| Crystal | Space group | System | Method | Remark | Result |
|---|---|---|---|---|---|
| α-cristobalite SiO2(101) with 4.9 single silanols per nm² | - | band of the bend of CH bonded to two C and Hf (the 2nd highest in wavenumber of 6 such; one mode per cell) at the reacting site before the step O-Hf(C5H5)(NMe2)(OH)* + H2O → O-Hf(C5H5)(OH)2* + HNMe2 (earlier: HfCp(NMe2)3 binds at O-H and loses NMe2 as HNMe2, then H2O replaces the grafted group's NMe2 with OH, releasing HNMe2), 1.6 nm² cell | r2SCAN+rVV10 | such values missed their lab check in r2SCAN+rVV10 | vibrational frequency in the harmonic approximation 1278 cm-1; harmonic band position after H → D exchange 1003 cm-1 |
| monoclinic HfO$_{2}$ | P2$_{1}$/c, no. 14 | Zr–Si defect pair (Zr$_{\mathrm{Hf}}$–Si$_{\mathrm{Hf}}$), charge -1, C1 symmetry, local vibrational mode: the highest of 2, mainly a stretch of O-Si | RPBE at r2SCAN's lattice | its lab check passed, but had no case like this | vibrational frequency in the harmonic approximation 838 cm-1 |
| bare Mo(110) surface | - | loss peak (mostly the antisymmetric deformation of CH3 bonded to N) in the infrared difference spectrum (after less before, reacting groups only, field normal to the surface, 20 cm-1 line width) of the step NMe2* + H* → HNMe2 (earlier: HNMe2 dissociates at a bond to H), 1.1 nm² surface cell | r2SCAN+rVV10 | such values missed their lab check in r2SCAN+rVV10; the product may have lower forms | vibrational frequency in the harmonic approximation 1476 cm-1 |
| otherwise H-covered Si(001)-2×1 | - | band of the C-Si stretch of SiH3 bonded to C (mixed with the symmetric Si-C stretch of C bonded to four Si; one mode per cell) at the reacting site after the step Si2H6(g) → SiH3* + SiH3* (at the two atoms of one dimer (bare Si and bare C)), 2.4 nm² cell | r2SCAN+rVV10 | the product may have lower forms | vibrational frequency in the harmonic approximation 785 cm-1; harmonic band position after H → D exchange 784 cm-1 |
| amorphous InGaZnO4 with 6.9 OH per nm² | - | band of the bend of OH bonded to Ga and In (one mode per cell) at the reacting site after the step O-H* + Si2Cl6 → O-Si(SiCl3)Cl2* + HCl (SiCl3 = trichlorosilyl), 1.2 nm² cell | r2SCAN+rVV10 | such values missed their lab check in r2SCAN+rVV10; one small patch, and a learned potential made the glass; the product may have lower forms | vibrational frequency in the harmonic approximation 991 cm-1; harmonic band position after H → D exchange 742 cm-1 |